PBEsol gives LaTaO₄ (P2₁) an elastic Debye temperature of 391.4 K.
PBE predicts that O'3-NaNiO₂ has an elastic Debye temperature of 566.3 K.
Measurements on MgSiO3 (phase not stated) find a Debye temperature of 710 K. r²SCAN gives MgSiO3 (R3c) an elastic Debye temperature of 1016 K.
Measurements on SnS (Pnma) find a Debye temperature of 190 K (effective lattice temperature seen by Sn, high-temperature region, 119Sn Mössbauer recoil-free fraction). rev-vdW-DF2 gives rock-salt SnS an elastic Debye temperature of 286.6 K.